{"compound": "Dy2O3", "space_group": "Ia-3", "system": "Au on Dy's site, on the 24d site with 6 O neighbours at a mean 2.28 Å, in the growth that favours it most, with chemical potentials relative to the elements of 0 eV for Au and -7.83 eV for Dy", "method": "r2SCAN with HSE06 band edges", "remark": "an unsure finite-size correction; the guest's 4f shell is frozen; not checked against measurements", "formation energy with Fermi level at valence band top (charge -4) [eV]": 18.05}
{"compound": "tetragonal BTO", "space_group": "P4mm", "system": "Pt interstitial, in the growth that favours it most, with chemical potentials relative to the elements of 0 eV for Pt", "method": "r2SCAN with HSE06 band edges + a hydrogenic model with r2SCAN's band mass", "remark": "the perfect host is probably unstable at 0 K; a lower state may be missing; not checked against measurements", "formation energy with Fermi level at valence band top (charge +1) [eV]": 3.43, "formation energy with Fermi level at valence band top (charge 0) [eV]": 6.74}